Substitutional Au adjacent to substitutional B in Si (charge +1, C3v symmetry, local vibrational mode: the only one, 2-fold degenerate) was studied in r²SCAN, where its harmonic vibrational frequency equals 597 cm^-1, its vibrational wavenumber in the harmonic approximation using a cell with 64 sites and a single k point equals 628 cm^-1 and its mode wavenumber in the harmonic approximation (defect B as B-10 rather than B-11) equals 619 cm^-1.

Within GGA-PBEsol, the band of the bend of NH bonded to Hf and Si (one mode per cell) at the reacting site after the step N-H* + HfCl4 → N-HfCl3* + HCl on α-cristobalite SiO2(101) surface with 4.9 NH2/nm² (in-plane cell area of 1.6 nm²) (remark: such values missed their lab check in r2SCAN+rVV10; one of several forms of this termination; the product may have lower forms) is found to have a harmonic frequency of 1075 cm^-1.

A substitutional B impurity at the Si site in beta-Si3N4 (charge -1, Cs symmetry, local vibrational mode: the 3rd highest of 3, mostly of atoms other than the defect's B, in a phonon gap) was studied in RPBE at r2SCAN's lattice (remark: its lab check passed, but had no case like this; may lie within the host's longitudinal optical band), where its harmonic vibrational frequency equals 792 cm^-1.